Calculated properties

When Cu2ZnZrSe4 (I-42m, tetragonal) is calculated with vdW-DF3-opt1 (remark: doubtful: it includes the strain energy of another functional's geometry), the energy of formation is -0.6 eV/atom.
When Ru2CuAl (Pmmm) (on the lattice of Pt2CuAl) is calculated with WC, the density of states within about 0.2 eV of the Fermi level is 1.441 states/eV per atom and the mean Fermi velocity is 2.926 10⁵ m/s.